Calculations on a cobalt interstitial defect (Co_i) in YAl3N4 (Cm, no. 8) (ordered alloy) with r2SCAN yield a nearest-neighbour Co–N distance, charge state +3 of 1.92 angstrom, a nearest-neighbour Co–N distance, charge state +2 of 1.95 angstrom, a nearest-neighbour Co–N distance, charge state +1 of 1.82 angstrom, a nearest-neighbour Co–N distance, charge state 0 of 1.83 angstrom and a nearest-neighbour Co–N distance, charge state -1 of 2.06 angstrom.
With DD-RSH-CAM, we obtain for a cobalt interstitial defect (Co_i) in GaN (gallium nitride) a nearest-neighbour Co–N distance, charge state +2 of 2.03 angstrom and a nearest-neighbour Co–N distance, charge state +1 of 2.13 angstrom.
With r2SCAN, we obtain for a cobalt interstitial defect (Co_i) in ordered Sc0.125Al0.875N (Cm, no. 8) (ordered alloy) a nearest-neighbour Co–N distance, charge state +3 of 1.93 angstrom, a nearest-neighbour Co–N distance, charge state +2 of 1.93 angstrom, a nearest-neighbour Co–N distance, charge state +1 of 1.99 angstrom, a nearest-neighbour Co–N distance, charge state 0 of 1.85 angstrom and a nearest-neighbour Co–N distance, charge state -1 of 1.88 angstrom.
Calculations on a cobalt interstitial defect (Co_i) in orthorhombic tantalum(V) nitride with r2SCAN yield a nearest-neighbour Co–N distance, charge state +4 of 2.00 angstrom, a nearest-neighbour Co–N distance, charge state +3 of 2.02 angstrom, a nearest-neighbour Co–N distance, charge state +1 of 2.01 angstrom and a nearest-neighbour Co–N distance, charge state 0 of 2.00 angstrom.